DFT results

Formula & Case & Functional & Remark & Segregation energy from a substitutional site in bulk Mo (negative if bound) [eV] \\
\hline
Ni impurity at the coincidence interface of (110)-oriented Mo and (0001)-oriented Ru & solute on the most compressed Mo position, 1 solute per 1.05 nm² of interface area, 15:16 surface unit-cell matching, 24.7° relative rotation, Ru strains 3% and 0.9% & r2SCAN & not checked against measurements; an idealized interface, with no sites tried inside the Ru & -0.38 \\